amorphous InGaZnO4 of low density (5.24 g/cm³), Ga atom (neighbours O at 1.88, 1.94, 2.00 and 2.04 Å; H at 1.59 Å; nearest metal Zn at 3.06 Å; 1.59 Å from the defect) at an O vacancy holding one H (charge 0; as H on metal; the missing O was bonded to 2 Ga and 1 Zn; nearest metals Ga at 1.8 Å, Ga at 2.0 Å, Zn at 2.3 Å, In at 3.4 Å and In at 3.9 Å) by HSE06 on r2SCAN geometries (remark: not checked against measurements; a learned potential made the glass; it may ionize in a larger cell; this method's Ga and In couplings were 30 to 70% too small in two measured radicals; the isotropic part lacks core polarization; this form is never the stable one in HSE06) => a_iso for ⁶⁹Ga 287 MHz, smallest-magnitude principal value of the ⁶⁹Ga hyperfine tensor 274 MHz, ⁶⁹Ga hyperfine tensor eigenvalue of second-largest magnitude 275 MHz, principal value of A(⁶⁹Ga) with the largest magnitude 313 MHz
amorphous In-Ga-Zn oxide (In:Ga:Zn = 1:3:2), Ga atom (bonded to 4 O; 3.02 Å from the defect) at an O vacancy (charge +2; the missing O was bonded to 1 In, 1 Ga and 2 Zn; nearest metals In at 2.4 Å, Zn at 2.5 Å, Zn at 2.8 Å, Ga at 3.0 Å and Ga at 3.3 Å) by LAK on r2SCAN geometries (remark: such values missed their lab check; a learned potential made the glass) => C_Q (e²qQ/h) of ⁷¹Ga 22.3 MHz